Calculated properties

Compound & Symmetry & System & measured & Theory & κ$_L$ along the c axis at 300 K from the phonon BTE with PBEsol [W/m-K] \\
\hline
monoclinic calcium dialuminate (CaAl$_4$O$_7$) & #15 & temperature: 300 & - & DFT-PBEsol & 7.07 \\
scheelite-type SrMoO4 & I41/a & temperature: 300, grain: 20 & thermal conductivity 4.2 W/(m K) (tetragonal, single crystal, along c, 300 K) & DFT-PBEsol & 2.82 \\
GaSiO3 & P-31m & temperature: 300 & - & DFT-PBEsol & 26.90 \\
cubic Be$_3$ZnSe$_4$ & #215 & temperature: 300 & - & DFT-PBEsol & 29.21 \\